DFT results

formula & space group & case & functional & result \\
\hline
CaHgSn & - & (10-10) film, t ≈ 8 Å, outermost Hg atoms replaced with Cd & GGA-PBEsol & mean distance to the closest neighbouring atom 2.986 Å; thickness t measured between outermost atomic centres 7.180 Å; shortest interatomic distance between a substituted site and the remainder of the film 2.856 Å \\
(11-20) ordered Sr0.5Ca0.5F surface & R-3m & slab thickness = 12.3 Å & r²SCAN & mean distance to the closest neighbouring atom 2.302 Å; geometric slab thickness excluding atomic radii 10.27 Å; separation of the closest pair of atoms 2.200 Å \\